{"compound": "CaPtZnAl2", "space_group": "I4mm, no. 107", "system": "Au-on-Zn substitution (Au_{Zn}), 1 in 9", "method": "r2SCAN+SOC", "remark": "doubtful: it includes the strain energy of another functional's geometry", "substitution energy E_sub [eV]": -1.00}
{"compound": "γ-H2CdO2", "system": "Ag-on-Cd substitution (Ag_{Cd}), 1 in 6", "method": "r2SCAN", "substitution energy E_sub [eV]": 2.95}